Q: What does PBE give for monoclinic Al₂Mg₃N₄ [#15] (under uniaxial strain of +3% in the [001] direction, other dimensions fixed)?
A: The strain energy per atom is 5.313 meV atom⁻¹ and the applied uniaxial stress (σ > 0 for tension) is 5.614 GPa.